With HSEsol, we obtain for Cs3RbBr4 [R-3m] a calculated band gap of 5.52 eV.
With PBE, we obtain for IrRbS2 [R-3m, no. 166] a volume of 21.4 Å³/atom.